Computed values

Crystal  Space group  Case  Functional  Result
NbO8TiV2  Cmmm  -  DFT-PBEsol  enthalpy of formation -2.66 eV per atom
Al3GaN6Sc2  Cm  -0.5% uniaxial strain along [100]  MACE-MPA-0 (machine-learned potential)  strain energy 0.159 meV/atom; uniaxial tensile stress (negative in compression) -1.058 GPa
MnNb  R-3m  -  DFT-PBEsol  atomic volume 14.4 Å3/atom
As2In3Sb  Cm  -  DFT (r2SCAN)  lattice parameter a 22.99 angstrom; b-axis lattice constant 4.429 angstrom; unit-cell edge length c 7.669 angstrom; mass density 5.559 g cm⁻³; ⟨dNN⟩ 2.675 angstrom; cell angle beta (conventional cell) 109.5 °
N2NbTi  P-6m2  -  DFT-PBEsol  atomic volume 10.0 Å3/atom
Li2NbO6Ta  C2  +3% uniaxial strain along [001], other dimensions held  PBE0@PBE  theoretical minimum direct energy gap 6.704 eV
AlGaIn4P6  Cm  -  DFT-PBE  theoretical band gap 1.06 eV
AuMn3Zn2  P-3m1  -  DFT-PBEsol  net magnetic moment μ 1.73 Bohr magnetons per atom